LaPb3 (Pm-3m) (on the lattice of LaSn3) was studied in AM05, where its near-Fermi-level density of states (DOS, window half-width ≈ 0.2 eV) equals 0.611 states/eV per atom. hexagonal RbAu5 (#191) (lattice fixed to that of KAu5) was studied in SCAN, where its near-Fermi-level density of states (DOS, window half-width ≈ 0.2 eV) equals 0.199 states/eV per atom. ZrSi3C2Ge2 (P3m1) (at 5 GPa) was studied in DFT-LDA, where its near-Fermi-level density of states (DOS, window half-width ≈ 0.2 eV) equals 0.320 states/eV per atom. Within WC, rhombohedral Os2AuZn4Ga (#166) is found to have a near-Fermi-level density of states (DOS, window half-width ≈ 0.2 eV) of 0.373 states/eV per atom. hexagonal ZrNbN2 (#187) (+1% equibiaxial strain in (0001), other strain components zero) was studied in GGA-PBEsol, where its near-Fermi-level density of states (DOS, window half-width ≈ 0.2 eV) equals 0.407 states/eV per atom, its Fermi velocity averaged over the Fermi surface equals 4.192 10⁵ m/s, its E_strain equals 4.736 meV atom⁻¹ and its mean in-plane stress (negative in compression) equals 6.872 GPa. Within GGA-PBE, CaFeOS (Pmmm) is found to have a near-Fermi-level density of states (DOS, window half-width ≈ 0.2 eV) of 0.493 states/eV per atom, a Fermi velocity averaged over the Fermi surface of 3.307 10⁵ m/s, a DOS spin polarization near EF of -71.19 % and a maximum spin magnetic moment on a single atom of 2.896 μ_B. Within PW91, CoCuPt (P63/mmc) (on the lattice of CoCuIn) is found to have a near-Fermi-level density of states (DOS, window half-width ≈ 0.2 eV) of 1.335 states/eV per atom, a DOS spin polarization near EF of -72.41 % and a maximum spin magnetic moment on a single atom of 1.991 μ_B. Within r²SCAN+D3(BJ), hexagonal SbIn2Bi3 (#187) (remark: doubtful) is found to have a near-Fermi-level density of states (DOS, window half-width ≈ 0.2 eV) of 0.561 states/eV per atom.